| Formula | System | Method | Remark | Electron barrier with polarization pointing away from the electrode minus that with it pointing toward the electrode [eV] |
|---|---|---|---|---|
| a shorted capacitor of polar (Pca21) HfO2 (001) between N-ended WN(0001) electrodes | 8 cation planes thick, NiAs-type WN strained to fit the film, abrupt single-domain model, polarization counted from cubic fluorite | TASK on r2SCAN+rVV10 geometries | the same calculation in r2SCAN+rVV10 missed its lab check; the electrode is strained by up to 6.7%; an electrode reconstructed; includes any change in the interface's bonding | -2.81 |
| a shorted capacitor of polar (Pca21) Hf0.5Zr0.5O2 (111) between Ti(0001) electrodes | 6 cation planes thick, ordered alloy, hcp Ti strained to fit the film, abrupt single-domain model, polarization counted from cubic fluorite | TASK on r2SCAN+rVV10 geometries | the same calculation in r2SCAN+rVV10 missed its lab check; the electrode is strained by up to 7.9%; an electrode reconstructed; includes any change in the interface's bonding | -0.17 |